Computed values

| compound | symmetry | method | remark | E_f [eV atom⁻¹] |
|---|---|---|---|---|
| InGa3SbAs3 | Amm2 | PET-OMat-S (machine-learned potential) | - | -0.20 |
| NiAs-type ZrTe | - | DFT-LDA | doubtful: it includes the strain energy of another functional's geometry | -0.93 |